Calculated properties

Q: What does transition-state theory on ωB97M-V//r2SCAN+rVV10 give for the reaction OH* + PhCOOH → C7H5O2* + H2O (PhCOOH = benzoic acid) on methylated a-SiO2 (SiOCH model) with 2.8 Si-CH3 and 1.4 OH per nm² (10 Pa gas pressure, 1.45 nm² cell) (remark: r2SCAN+rVV10 missed its lab check on sticking probabilities; one patch of a glass that a learned potential made; the slab may have a lower form)?
A: The log10 of the site-normalised net rate (s⁻¹) at 150 °C, parallel reactions not considered is -3.7, the log10 of the site-normalised net rate (s⁻¹) at 250 °C, parallel reactions not considered is -3.3, the log10 of the site-normalised net rate (s⁻¹) at 350 °C, parallel reactions not considered is -3.0 and the log10 of the site-normalised net rate (s⁻¹) at 450 °C, parallel reactions not considered is -2.7.

Q: What does transition-state theory on optB88-vdW//r2SCAN+rVV10 give for the reaction [C5H8O2]H* + RuO4 → [C5H8O2]ORuO2(OH)* at a full inhibitor layer of pivalic acid (bound by tBuCOOH + NH2* → C5H9O2* + NH3; 3.4 per nm²), less one molecule per cell, on a-Si3N4 with 4.3 NH2/nm² and 4.3 NH/nm² (10 Pa gas pressure, 1.16 nm² cell) (remark: not checked against measurements; an unconfirmed saddle; its edge-sharing tetrahedra may be unusually reactive; one patch of a glass that a learned potential made; the slab has a lower form; with estimated vibrations)?
A: The log10 of the site-normalised net rate (s⁻¹) at 150 °C, parallel reactions not considered is -4.7, the log10 of the site-normalised net rate (s⁻¹) at 250 °C, parallel reactions not considered is -3.8 and the log10 of the site-normalised net rate (s⁻¹) at 350 °C, parallel reactions not considered is -3.4.

Task: estimate the transition-state theory on optB88-vdW//r2SCAN+rVV10 result for the reaction C3H8ClSi* + H2O → SiMe3Cl + OH* at a full inhibitor layer of chlorotrimethylsilane (bound by SiMe3Cl → SiC3H8Cl* + ½ H2; 1.9 per nm²) on bare Ru(0001) (1.57 nm² cell, gas at 10 Pa) (remark: r2SCAN+rVV10 missed its lab check on layers' densities and losses; a barrierless path may exist; some of the layer's molecules broke further as it was packed; the loss may only thin the layer; the reference surface relaxed to a lower form; the surface rearranged as it relaxed).
Answer: log10 of the site-normalised net rate (s⁻¹) at 150 °C, parallel reactions not considered -6.8, log10 of the site-normalised net rate (s⁻¹) at 250 °C, parallel reactions not considered -5.4, log10 of the site-normalised net rate (s⁻¹) at 350 °C, parallel reactions not considered -4.4 and log10 of the site-normalised net rate (s⁻¹) at 450 °C, parallel reactions not considered -3.6

Task: estimate the transition-state theory on optB88-vdW//r2SCAN+rVV10 result for the reaction WOCl4 → WOCl* + Cl* + Cl* + Cl* (in which further bonds part too) on clean W(110) (10 Pa gas pressure, 1.13 nm² cell) (remark: r2SCAN+rVV10 missed its lab check on sticking probabilities; an upper limit; no saddle was found; other bonds change too; the adsorbed molecule has a nearly broken bond).
Answer: log10 of the site-normalised net rate (s⁻¹) at 150 °C, parallel reactions not considered 4.1, log10 of the site-normalised net rate (s⁻¹) at 250 °C, parallel reactions not considered 4.1, log10 of the site-normalised net rate (s⁻¹) at 350 °C, parallel reactions not considered 4.1 and log10 of the site-normalised net rate (s⁻¹) at 450 °C, parallel reactions not considered 4.0

Task: estimate the transition-state theory on r2SCAN+rVV10 result for the reaction Ru(EtCp)(dmpd) → Ru(EtCp)* + dmpd* (Ru(EtCp)(dmpd) = (2,4-dimethylpentadienyl)(ethylcyclopentadienyl)ruthenium) on OH-terminated amorphous Ta2O5 (4.7 OH nm⁻²) (10 Pa gas pressure, 1.27 nm² cell) (remark: this method missed its lab check on sticking probabilities; a lower path may exist; one patch of a glass that a learned potential made; the product can fall back, so it assumes a further step that takes 1 s; the slab has a lower form; with estimated vibrations).
Answer: log10 of the site-normalised net rate (s⁻¹) at 150 °C, parallel reactions not considered -31.8, log10 of the site-normalised net rate (s⁻¹) at 250 °C, parallel reactions not considered -27.2, log10 of the site-normalised net rate (s⁻¹) at 350 °C, parallel reactions not considered -25.1 and log10 of the site-normalised net rate (s⁻¹) at 450 °C, parallel reactions not considered -23.5

Q: What does transition-state theory on r2SCAN+rVV10 give for the reaction HfCp(OMe)3 → Hf(C5H5)(OMe)2* + OMe* (with one of the surface's OH pulled off it and onto the Hf, so that the unit has no bond to the surface; HfCp(OMe)3 = (cyclopentadienyl)trimethoxohafnium) on Cu2O(100) with a bridging OH density of 5.6 nm⁻², as a model of the native oxide on Cu (10 Pa gas pressure, 1.43 nm² cell) (remark: this method missed its lab check on sticking probabilities; a product has no bond to the surface, and might desorb; the product can fall back, so it assumes a further step that takes 1 s; with estimated vibrations)?
A: The log10 of the site-normalised net rate (s⁻¹) at 150 °C, parallel reactions not considered is -2.1, the log10 of the site-normalised net rate (s⁻¹) at 250 °C, parallel reactions not considered is -5.0, the log10 of the site-normalised net rate (s⁻¹) at 350 °C, parallel reactions not considered is -7.0 and the log10 of the site-normalised net rate (s⁻¹) at 450 °C, parallel reactions not considered is -8.4.

Q: What does transition-state theory on optB88-vdW//r2SCAN+rVV10 give for the reaction O-H* + Hf(NMe2)4 → O-Hf(NMe2)3* + HNMe2 (Hf(NMe2)4 = tetrakis(dimethylamido)hafnium) at a full inhibitor layer of (diethylamino)trimethylsilane (bound by SiMe3(NEt2) + H* → SiC3H9* + C4H11N; 2.5 per nm²), less one molecule per cell, on OH-terminated amorphous HfO2 (6.7 OH nm⁻²) (10 Pa gas pressure, 1.19 nm² cell) (remark: not checked against measurements; from a constrained structure, not a true saddle; includes a rearrangement of the surface; one patch of a glass that a learned potential made; the top may be a constrained point on the way into the layer; with estimated vibrations)?
A: The log10 of the site-normalised net rate (s⁻¹) at 150 °C, parallel reactions not considered is 4.1, the log10 of the site-normalised net rate (s⁻¹) at 250 °C, parallel reactions not considered is 3.9 and the log10 of the site-normalised net rate (s⁻¹) at 350 °C, parallel reactions not considered is 2.9.

Task: estimate the transition-state theory on r2SCAN+rVV10 result for the reaction Mo(MeCp)(CO)2(NO) → Mo(MeCp)(CO)2* + NO* (Mo(MeCp)(CO)2(NO) = dicarbonyl(methylcyclopentadienyl)(nitrosyl)molybdenum) on clean Mo(110) (10 Pa gas pressure, 1.12 nm² cell) (remark: this method missed its lab check on sticking probabilities; the adsorbed molecule has a nearly broken bond; the product can fall back, so it assumes a further step that takes 1 s; with estimated vibrations).
Answer: log10 of the site-normalised net rate (s⁻¹) at 150 °C, parallel reactions not considered -16.9, log10 of the site-normalised net rate (s⁻¹) at 250 °C, parallel reactions not considered -13.7, log10 of the site-normalised net rate (s⁻¹) at 350 °C, parallel reactions not considered -11.5 and log10 of the site-normalised net rate (s⁻¹) at 450 °C, parallel reactions not considered -10.0

Q: What does transition-state theory on r2SCAN+rVV10 give for the reaction Ru(dmbd)(CO)3 → Ru(CO)3* + dmbd* (Ru(dmbd)(CO)3 = tricarbonyl(2,3-dimethylbutadiene)ruthenium) at a full inhibitor layer of acetylacetone (enol) (bound by Hacac → C5H7O2* + ½ H2; 3.4 per nm²), less one molecule per cell, on clean TiN(100) surface (10 Pa gas pressure, 1.78 nm² cell) (remark: not checked against measurements; from a constrained structure, not a true saddle; its electronic state is in doubt; the final products' energy is unknown; with estimated vibrations)?
A: The log10 of the site-normalised net rate (s⁻¹) at 150 °C, parallel reactions not considered is -28.1, the log10 of the site-normalised net rate (s⁻¹) at 250 °C, parallel reactions not considered is -23.4 and the log10 of the site-normalised net rate (s⁻¹) at 350 °C, parallel reactions not considered is -20.2.

Task: estimate the transition-state theory on HSE06-D3(BJ)//r2SCAN+rVV10 result for the reaction Ru(CO)3(tmm·H)* + H2 → RuH(CO)3* + tmm·H2 on a-TiO2 (4.1 OH/nm²) after the reaction O-H* + Ru(tmm)(CO)3 → O-Ru(CO)3(tmm·H)* (10 Pa gas pressure, 1.46 nm² cell) (remark: not checked against measurements; one patch of a glass that a learned potential made; with estimated vibrations).
Answer: log10 of the site-normalised net rate (s⁻¹) at 150 °C, parallel reactions not considered -11.3, log10 of the site-normalised net rate (s⁻¹) at 250 °C, parallel reactions not considered -8.6, log10 of the site-normalised net rate (s⁻¹) at 350 °C, parallel reactions not considered -6.7 and log10 of the site-normalised net rate (s⁻¹) at 450 °C, parallel reactions not considered -5.3

Task: estimate the transition-state theory on r2SCAN+rVV10 result for the reaction [C5H7O2]* + Hf(NEtMe)4 → NEtMe* + [C5H7O2]Hf(NEtMe)3* (Hf(NEtMe)4 = tetrakis(ethylmethylamido)hafnium) at a full inhibitor layer of acetylacetone (enol) (bound by Hacac → C5H7O2* + ½ H2; 2.7 per nm²) on clean Cu(111) (10 Pa gas pressure, 1.48 nm² cell) (remark: not checked against measurements; from a constrained structure, not a true saddle; the product can fall back, so it assumes a further step that takes 1 s; with estimated vibrations).
Answer: log10 of the site-normalised net rate (s⁻¹) at 150 °C, parallel reactions not considered -9.9, log10 of the site-normalised net rate (s⁻¹) at 250 °C, parallel reactions not considered -11.1 and log10 of the site-normalised net rate (s⁻¹) at 350 °C, parallel reactions not considered -12.0

Q: What does transition-state theory on HSE06-D3(BJ)//r2SCAN+rVV10 give for the reaction [C5HF6O2]* + MoO2Cl2 → Cl* + [C5HF6O2]MoO2Cl at a full inhibitor layer of hexafluoroacetylacetone (enol) (bound by Hhfac + OH* → C5HO2F6* + H2O; 2.7 per nm²), less one molecule per cell, on OH-terminated amorphous Al2O3 (7.2 OH nm⁻²) (10 Pa gas pressure, 1.11 nm² cell) (remark: not checked against measurements; from a constrained structure, not a true saddle; one patch of a glass that a learned potential made; the constraint may raise the top; the products lie above the transition state; the slab has a lower form; with estimated vibrations)?
A: The log10 of the site-normalised net rate (s⁻¹) at 250 °C, parallel reactions not considered is -9.9, the log10 of the site-normalised net rate (s⁻¹) at 400 °C, parallel reactions not considered is -8.3 and the log10 of the site-normalised net rate (s⁻¹) at 550 °C, parallel reactions not considered is -7.2.

Q: What does transition-state theory on optB88-vdW//r2SCAN+rVV10 give for the reaction Si-H* + SiCl4 → Si-Cl* + SiHCl3 on H-passivated Si(100)-2×1 with each dimer atom bonded to one H (10 Pa gas pressure, 1.18 nm² cell) (remark: r2SCAN+rVV10 missed its lab check on sticking probabilities)?
A: The log10 of the site-normalised net rate (s⁻¹) at 150 °C, parallel reactions not considered is -14.0, the log10 of the site-normalised net rate (s⁻¹) at 250 °C, parallel reactions not considered is -11.3, the log10 of the site-normalised net rate (s⁻¹) at 350 °C, parallel reactions not considered is -9.4 and the log10 of the site-normalised net rate (s⁻¹) at 450 °C, parallel reactions not considered is -8.0.

Task: estimate the transition-state theory on rev-vdW-DF2//r2SCAN+rVV10 result for the reaction O-H* + HfCl4 → O-HfCl3* + HCl at a full inhibitor layer of butanethiol (bound by BuSH + OH* → C4H9S* + H2O; 3.0 per nm²), less one molecule per cell, on monoclinic ZrO2(-111), hydroxylated (4.5 bridging OH per nm²) (10 Pa gas pressure, 1.33 nm² cell) (remark: not checked against measurements; from a constrained structure, not a true saddle; the products lie above the transition state; with estimated vibrations).
Answer: log10 of the site-normalised net rate (s⁻¹) at 150 °C, parallel reactions not considered 2.0, log10 of the site-normalised net rate (s⁻¹) at 250 °C, parallel reactions not considered 4.0 and log10 of the site-normalised net rate (s⁻¹) at 350 °C, parallel reactions not considered 4.1